DFT results

SiO2 (amorphous, surface OH: 4.1 nm⁻²), band of the O-H stretch of OH bonded to Si (2 modes per cell) at the reacting site before the step O-H* + SiMe3(OEt) → O-SiMe2(OEt)* + CH4, 1.5 nm² cell / r2SCAN+rVV10 (remark: not checked against measurements; one small patch, and a learned potential made the glass) / out-of-plane IR intensity per cell 65 km/mol